Calculated properties

At the DFT-LDA level, a neutral missing niobium atom in VNbO4 [P-6m2] (simulation box of 24 atoms) shows a density of states within about 0.4 eV of the Fermi energy of 0.521 states/eV per atom, a spin polarization near the Fermi level of -7.88 %, a total magnetic moment per cell of 2.184 μB and a highest spin magnetic moment among all atomic sites of 0.544 μB.
At the vdW-DF-C09 level, Zr2Se3Te [C2/m] shows a density of states within about 0.4 eV of the Fermi energy of 0.196 states/eV per atom.